Ge5Si (Cm), neutral Ge vacancy (next to 2 Ge and 2 Si), 30-atom cell by r2SCAN (remark: doubtful: the moment doesn't fit the electron count, so bands are partly filled on this k-mesh) => net spin moment of the cell 0.519 μB, largest spin moment on one atom 0.096 μB
CsHgSb (P6₃/mmc), tellurium incorporated on the antimony sublattice, substitution level 1/8 by PBEsol (remark: doubtful) => net spin moment of the cell 0.159 μB, largest spin moment on one atom 0.022 μB
Al₂NP (R3m), neutral native nitrogen interstitial, 28-atom supercell, +0.75% in-plane biaxial strain, (0001)-oriented in the ordered crystal's frame by PBE (remark: doubtful) => net spin moment of the cell 0.928 μB, largest spin moment on one atom 0.212 μB
BaPbSn₂F₈, neutral fluorine-site vacancy (site 4 of 4) in a sheet, 24-atom host supercell by PBEsol => net spin moment of the cell 1 μB, largest spin moment on one atom 0.916 μB